compound & case & theory & remark & result \\
\hline
clean ruthenium (0001) surface & reaction CH3S* + H2O → MeSH + OH* at a full inhibitor layer of methanethiol (bound by MeSH → CH3S* + ½ H2; 6.3 per nm²), at a gas pressure of 10 Pa, in a 1.57 nm² simulation cell & transition-state theory on rev-vdW-DF2//r2SCAN+rVV10 & r2SCAN+rVV10 missed its lab check on layers' densities and losses; a higher saddle may lie on the way; the loss may only thin the layer & log10 of the net turnover frequency in s⁻¹ at 150 °C, neglecting competing reactions -13.1; log10 of the net turnover frequency in s⁻¹ at 250 °C, neglecting competing reactions -9.5; log10 of the net turnover frequency in s⁻¹ at 350 °C, neglecting competing reactions -7.1; log10 of the net turnover frequency in s⁻¹ at 450 °C, neglecting competing reactions -5.4 \\
bare TiN(100) slab & reaction [C6H6N]* + RuCpEt(CO)2 → [C6H6N]Ru(C5H5)Et(CO)* + CO (RuCpEt(CO)2 = dicarbonyl(cyclopentadienyl)(ethyl)ruthenium) at a full inhibitor layer of aniline (bound by aniline → C6H6N* + ½ H2; 4.5 per nm²), less one molecule per cell,, at a gas pressure of 10 Pa, in a 1.78 nm² simulation cell & transition-state theory on r2SCAN+rVV10 & not checked against measurements; from a constrained structure, not a true saddle; the final products' energy is unknown; with estimated vibrations & log10 of the net turnover frequency in s⁻¹ at 150 °C, neglecting competing reactions -31.2; log10 of the net turnover frequency in s⁻¹ at 250 °C, neglecting competing reactions -25.7; log10 of the net turnover frequency in s⁻¹ at 350 °C, neglecting competing reactions -21.8 \\
non-crystalline SiO2 with 4.1 surface OH groups per square nanometer & reaction AlH3(NMe3) → AlH3* + NMe3 (AlH3(NMe3) = trihydrido(trimethylamine)aluminium) at a full inhibitor layer of (dimethylamino)trimethylsilane (bound by SiMe3(NMe2) + H* → SiC3H9* + C2H7N; 2.8 per nm²), slab cell with a surface area of 1.45 nm² & r2SCAN+rVV10 & not checked against measurements; one patch of a glass that a learned potential made; the slab has a lower form & overall reaction energy, separated reactants to separated products 0.68 eV \\
non-crystalline HfO2 with 6.7 surface OH groups per square nanometer & reaction HfCl4 → HfCl3* + Cl* at a full inhibitor layer of benzoic acid (bound by PhCOOH + OH* → C7H5O2* + H2O; 5.0 per nm²), at a gas pressure of 10 Pa, in a 1.19 nm² simulation cell & transition-state theory on optB88-vdW//r2SCAN+rVV10 & not checked against measurements; a higher saddle may lie on the way; one patch of a glass that a learned potential made; with estimated vibrations & Arrhenius activation energy for reaction from the adsorbed state (250 °C) 2.90 eV; log10[k(250 °C)/s⁻¹] for the adsorbed precursor state reacting -17.0; log10 of the backward rate constant (s⁻¹) at 250 °C 10.6; log10 of the one-way (forward) rate per site in s⁻¹ at 250 °C, with no reverse reaction -25.0 \\
clean tungsten (110) surface & reaction Hf(OtBu)4 → Hf(OtBu)3* + OtBu* (Hf(OtBu)4 = tetrakis(tert-butoxo)hafnium) at a full inhibitor layer of butanethiol (bound by BuSH → C4H9S* + ½ H2; 6.1 per nm²), slab cell with a surface area of 1.48 nm² & rev-vdW-DF2//r2SCAN+rVV10 & not checked against measurements; a surface atom is drawn up, over an unknown barrier; from a constrained structure, not a true saddle & ΔE_TS (vs. separated reactants) 9.83 eV; activation energy from the adsorbed state 10.38 eV; change in transition-state energy due to the inhibitor (inhibited − uninhibited, most favorable site on each) 12.07 eV \\
clean copper (111) surface & SiH3(NSi2H6) adsorbed on a full inhibitor layer of butanethiol (bound by BuSH → C4H9S* + ½ H2; 6.1 per nm²), at a gas pressure of 10 Pa, in a 1.48 nm² simulation cell & transition-state theory on rev-vdW-DF2//r2SCAN+rVV10 & not checked against measurements; with estimated vibrations & base-10 logarithm of the equilibrium fractional coverage of the intact adsorbate at 250 °C, without reactions -9.7 \\